Computed values

[DFT-PBEsol] Ga2Al3As4Sb (space group Imm2) (remark: doubtful): mean electronic dielectric constant ε∞ = 12.36, directionally averaged long-wavelength refractive index = 3.515
[DFT-PBEsol] LiGeBiTe3 (space group P3m1) (remark: doubtful): mean electronic dielectric constant ε∞ = 25.35, directionally averaged long-wavelength refractive index = 5.035
[AK13] GaAlBP3 (space group Cm): mean electronic dielectric constant ε∞ = 8.136, directionally averaged long-wavelength refractive index = 2.852
[DFT-PBEsol] Au3VSSe3 (space group R3m) (remark: doubtful): mean electronic dielectric constant ε∞ = 10.14, directionally averaged long-wavelength refractive index = 3.184
[DFT-PBEsol] K2I3BrF2 (space group I4mm) (remark: doubtful): mean electronic dielectric constant ε∞ = 3.783, directionally averaged long-wavelength refractive index = 1.945
[DFT-PBEsol] LaYAl2O6 (space group Imm2): mean electronic dielectric constant ε∞ = 4.493, directionally averaged long-wavelength refractive index = 2.120
[DFT-PBEsol] Mg2CdZnO4 (space group P3m1), -1.2% biaxial strain in the (0001) plane (remark: doubtful): mean electronic dielectric constant ε∞ = 4.489, directionally averaged long-wavelength refractive index = 2.119
[DFT-PBEsol] Na2Nb2Se3O (space group P3m1) (remark: doubtful): mean electronic dielectric constant ε∞ = 11.56, directionally averaged long-wavelength refractive index = 3.400
[DFT-PBEsol] GaAlPAs (space group Pmm2), +1.5% biaxial strain parallel to (100) (remark: doubtful): mean electronic dielectric constant ε∞ = 10.65, directionally averaged long-wavelength refractive index = 3.263
[DFT-PBEsol] KCaHgSb (space group P-43m) (remark: doubtful): mean electronic dielectric constant ε∞ = 22.24, directionally averaged long-wavelength refractive index = 4.716
[HLE16] Ba2AgAuTe2F2 (space group P-4m2): mean electronic dielectric constant ε∞ = 5.426, directionally averaged long-wavelength refractive index = 2.329
[DFT-PBEsol] CaZnAs (space group C2/m) (remark: doubtful): mean electronic dielectric constant ε∞ = 13.08, directionally averaged long-wavelength refractive index = 3.617
[DFT-PBEsol] ScAgSe2 (space group C2/m) (remark: doubtful): mean electronic dielectric constant ε∞ = 10.66, directionally averaged long-wavelength refractive index = 3.266
[DFT-PBEsol] InGa2Al3N6 (space group P3m1) (remark: doubtful): mean electronic dielectric constant ε∞ = 5.592, directionally averaged long-wavelength refractive index = 2.365
[DFT-PBEsol] CuAg2VS3Se (space group Cm) (remark: doubtful): mean electronic dielectric constant ε∞ = 6.846, directionally averaged long-wavelength refractive index = 2.616
[DFT-PBEsol] AuVF6 (space group R-3) (remark: doubtful): mean electronic dielectric constant ε∞ = 10.80, directionally averaged long-wavelength refractive index = 3.286
[r2SCAN+D4] Cs2UO4 (space group Cmmm): mean electronic dielectric constant ε∞ = 2.846, directionally averaged long-wavelength refractive index = 1.687
[EV93] NaScAsH (space group P63mc): mean electronic dielectric constant ε∞ = 7.947, directionally averaged long-wavelength refractive index = 2.819
[DFT-PBEsol] Ca4PdS6 (space group R-3c) (remark: doubtful): mean electronic dielectric constant ε∞ = 12.94, directionally averaged long-wavelength refractive index = 3.598
[DFT-PBEsol] Rb2KCu3Bi2 (space group R-3m) (remark: doubtful): mean electronic dielectric constant ε∞ = 9.036, directionally averaged long-wavelength refractive index = 3.006
[DFT-PBEsol] ZnSb2SeSCl2 (space group Cm) (remark: doubtful): mean electronic dielectric constant ε∞ = 8.530, directionally averaged long-wavelength refractive index = 2.921
[DFT-PBEsol] LuZnPO (space group R-3m) (remark: doubtful): mean electronic dielectric constant ε∞ = 8.963, directionally averaged long-wavelength refractive index = 2.994
[DFT-PBEsol] AgBSi4N4 (space group P-43m) (remark: doubtful): mean electronic dielectric constant ε∞ = 7.343, directionally averaged long-wavelength refractive index = 2.710
[DFT-PBEsol] elpasolite Cs2NaYBr6 (space group Fm-3m), +0.8% biaxial strain parallel to (001): mean electronic dielectric constant ε∞ = 3.154, directionally averaged long-wavelength refractive index = 1.776, refractive index difference ne − no = 0.000
[DFT (LDA)] Li3N (space group P6/mmm), +2.4% biaxial strain parallel to (0001): mean electronic dielectric constant ε∞ = 5.760, directionally averaged long-wavelength refractive index = 2.400; vs measured: unstrained Li3N (P6/mmm): refractive index 2.12 (at 589 nm)
[DFT-PBEsol] Cd3Be2S3Te2 (space group I-4m2) (remark: doubtful): mean electronic dielectric constant ε∞ = 7.475, directionally averaged long-wavelength refractive index = 2.734
[DFT-PBEsol] Rb2I3BrF2 (space group Cmcm), Amm2 configuration, 50% heteroatomic pairs (remark: doubtful): mean electronic dielectric constant ε∞ = 3.660, directionally averaged long-wavelength refractive index = 1.913
[DFT (LDA)] rhombohedral perovskite KNbO3, (10-10) biaxial strain, ε∥ = +2%, ε⊥ = 0: mean electronic dielectric constant ε∞ = 5.189, directionally averaged long-wavelength refractive index = 2.278; vs measured: unstrained KNbO3 (Amm2): electronic permittivity 4.69, refractive index 2.21 (single crystal)
[SOGGA] CsUO3Br (space group P21/m), +3% [010] uniaxial strain: mean electronic dielectric constant ε∞ = 3.659, directionally averaged long-wavelength refractive index = 1.913
[DFT-PBEsol] KHgS (space group C2/m) (remark: doubtful): mean electronic dielectric constant ε∞ = 6.525, directionally averaged long-wavelength refractive index = 2.554
[DFT-PBEsol] AlGa2N3 (space group Cmc21), in the AlIn2N3 lattice (remark: doubtful): mean electronic dielectric constant ε∞ = 6.666, directionally averaged long-wavelength refractive index = 2.582
[DFT-PBEsol] GeSiO4 (space group Cmmm), in the SnSiO4 lattice (remark: doubtful): mean electronic dielectric constant ε∞ = 4.658, directionally averaged long-wavelength refractive index = 2.158